Simulation summary

[r²SCAN on r²SCAN+rVV10 geometries] hydroxylated monoclinic ZrO₂(-111) surface (4.5 bridging OH/nm²), surface Zr atom (bonded to 6 O, and to N of the adsorbate; 1.5 Å below the adsorbate-free surface's top heavy atom; one of 2 alike) beside the adsorbed product of the step O-H* + Ti(NMe2)4 → O-Ti(NMe2)3* + HNMe2, θ = 0.75 nm⁻² (remark: the product may have lower forms): ground-state q_Bader(Zr) = 2.65 e, final-state partial charge on Zr from Bader analysis, including the charge of the core hole = 2.68 e, full span of initial-state Zr 3d5/2 XPS shifts within the set of like atoms (highest − lowest) = 0.25 eV